Calculated properties

## C3H5N3S (P21/c)
r²SCAN+rVV10 results
formation energy: -0.04 eV/atom

## RbK2YbV2O8 (P-3m1)
r2SCAN results
formation energy: -2.73 eV/atom